Calculated properties

8-formula-unit BaTiO3 perovskite supercell with 2 Sn substituted for Ti, SQS, no configurational averaging, zero stress, space group: Cm; DD-PBE0 on r2SCAN+rVV10 geometries (remark: not checked against measurements); calculated energy gap: 4.22 eV